Simulation summary

1. ordered BeZn0.5Hg0.5S2 (No. 111), (001) in-plane biaxial strain of -1%: DFT (PBEsol) (remark: without LO-TO splitting) highest Γ-point phonon frequency 549 cm-1
2. Ga2Te5 (No. 87), uniaxially strained by +2.25% along [100]: MACE-MPA-0 (machine-learned potential) (remark: without LO-TO splitting) highest Γ-point phonon frequency 203 cm-1